First-principles data

Compound; Space group; System; Theory; ρ(300 K) [μΩ-cm]
Ag-Al compound AgAl₄; C2/m; using the AgZn₄ cell parameters; r2SCAN; 4.2